| Compound | Symmetry | Case | Theory | Remark | Result |
|---|---|---|---|---|---|
| BaFeTeO₆ | #149 | - | GGA-PBEsol | - | G_VRH 42.51 GPa; Hill Young's modulus EH 112.0 GPa; elastic constant C11 210.5 GPa; elastic constant C12 100.3 GPa; elastic constant C13 56.96 GPa; elastic constant C33 121.2 GPa |
| Ca₃CoO | #221 | - | HSE | doubtful | B0 48 GPa |
| Hf₃NiRh₂ | #123 | - | MACE-MPA-0 (machine-learned potential) | - | G_VRH 37.28 GPa; Hill Young's modulus EH 103.6 GPa; elastic constant C11 191.9 GPa; elastic constant C12 140.3 GPa; elastic constant C13 137.6 GPa; elastic constant C33 191.8 GPa |
| ordered CaAl₁.₅Ga₂.₅ | #38 | - | GGA-PBEsol | - | theoretical band-gap energy 0.00 eV |
| Au₅Zn₄Al | #123 | using the Pd₅Zn₄Al cell parameters | HSE | - | theoretical band-gap energy 0.00 eV |
| FePt₂Pd₆ | #12 | - | DFT-LDA | - | magnetic moment 0.52 Bohr magnetons per atom |
| ordered Ga₀.₅Al₀.₅P₀.₇₅Sb₀.₂₅ | #160 | - | HSE | - | theoretical lowest direct bandgap 0.835 eV |
| C₂₂F₁₄ | #14 | (010)-plane biaxial strain: -3%, cell clamped out of plane | r2SCAN+rVV10 | - | electron effective mass m* 1.36 m0 |
| ordered Cd₀.₇₅Hg₀.₂₅S₀.₅Se₀.₅ | #160 | (112̄0) biaxial strain, ε = +0.8% | GGA-PBEsol | - | V/N 26.9 A^3/atom |
| RbCN | #59 | - | r²SCAN | without LO-TO splitting | highest-frequency Γ mode without LO–TO splitting 2139 cm-1 |
| Fr₃RbCu₄ | #47 | (001) biaxial strain, ε = -1% | HSE | - | theoretical band-gap energy 0.00 eV |
| ordered Cs₁.₅Rb₀.₂₅K₀.₂₅AuP | #8 | - | HSE | - | theoretical band-gap energy 1.28 eV |
| Pt₅Cu₃ | #166 | - | MACE-MPA-0 (machine-learned potential) | - | B0 214 GPa |
| Mo₂VSe₂Te₄ | #156 | (0001)-plane biaxial strain: +2%, cell clamped out of plane | r2SCAN+rVV10 | - | largest single-site spin moment (m_max) 1.369 Bohr magnetons; elastic strain energy 8.766 meV/atom; mean biaxial stress (tension positive) 2.631 GPa |
| NaTl₂TaSe₄ | #121 | - | rVV10 | - | electron effective mass m* 0.78 m0 |
| InSH | #187 | - | GGA-PBEsol | - | V/N 14.3 A^3/atom |